Calculated properties

According to r2SCAN+rVV10, zinc hydroxyfluoride (R3m) has a D_calc of 4.22 g/cm3, an energy relative to competing phases of 28 meV per atom and a cohesion energy of 3.76 eV per atom.
At the r2SCAN level, LaVGe (P4/nmm) shows a D_calc of 6.15 g/cm3, a cohesion energy of 4.72 eV per atom and a D(EF) of 0.303 per eV per atom.
At the r2SCAN+rVV10 level, RbInTeSe (Imm2) shows a D_calc of 4.99 g/cm3, an energy relative to competing phases of 56 meV per atom and a cohesion energy of 3.12 eV per atom.
At the r2SCAN level, gadolinium oxyfluoride (Pnma) shows a D_calc of 8.26 g/cm3, an energy relative to competing phases of 37 meV per atom and a cohesion energy of 6.65 eV per atom. When GdOF (phase not stated) is measured, the density is 7.67 g/cm³.
At the r2SCAN+U level, AlMoO4 (P-421m) shows a D_calc of 5.14 g/cm3.
At the r2SCAN+rVV10 level, GdH₂Cl (R-3m) shows a D_calc of 5.45 g/cm3, an energy relative to competing phases of -21 meV per atom and a cohesion energy of 3.98 eV per atom.
According to r2SCAN, GdPd₆Pt₂Bi (Amm2) has a D_calc of 13.74 g/cm3, an energy relative to competing phases of 28 meV per atom, a cohesion energy of 4.70 eV per atom and a D(EF) of 0.42 per eV per atom.
At the r2SCAN level, MgBe₂S₄ (Pnnm) shows a D_calc of 2.45 g/cm3, an energy relative to competing phases of 48 meV per atom and a cohesion energy of 4.15 eV per atom.
According to r2SCAN, half-Heusler NbRhSn has a D_calc of 8.91 g/cm3, an energy relative to competing phases of -172 meV per atom and a cohesion energy of 5.59 eV per atom. Experiment gives it a density of 9.06 g/cm³ (AgAsMg type, powder, X-ray density).
At the PBE level, Sc₂Pt₂In (P4/mbm) shows a D_calc of 10.18 g/cm3, an energy relative to competing phases of -11 meV per atom, a cohesion energy of 5.37 eV per atom and a D(EF) of 0.58 per eV per atom.
At the r2SCAN+rVV10 level, Na₂RuNbO₆ (P2₁/c) shows a D_calc of 5.04 g/cm3, an energy relative to competing phases of 10 meV per atom and a cohesion energy of 5.38 eV per atom.
According to r2SCAN+rVV10, cubic perovskite CsHgF₃ has a D_calc of 6.84 g/cm3, an energy relative to competing phases of -16 meV per atom and a cohesion energy of 3.06 eV per atom.
According to r2SCAN, HfCuSn (P6₃/mmc) has a D_calc of 10.79 g/cm3, an energy relative to competing phases of -26 meV per atom, a cohesion energy of 4.80 eV per atom and a D(EF) of 0.21 per eV per atom.
At the r2SCAN level, MgHg₂ (I4/mmm) shows a D_calc of 10.84 g/cm3, an energy relative to competing phases of 19 meV per atom, a cohesion energy of 1.01 eV per atom and a D(EF) of 0.25 per eV per atom.
At the r2SCAN level, RbCuS₂ (Cmcm) shows a D_calc of 2.76 g/cm3, an energy relative to competing phases of 63 meV per atom and a cohesion energy of 3.32 eV per atom.
According to r2SCAN, YB3O6 (Ibam) has a D_calc of 3.69 g/cm3, an energy relative to competing phases of 0 meV per atom and a cohesion energy of 6.94 eV per atom.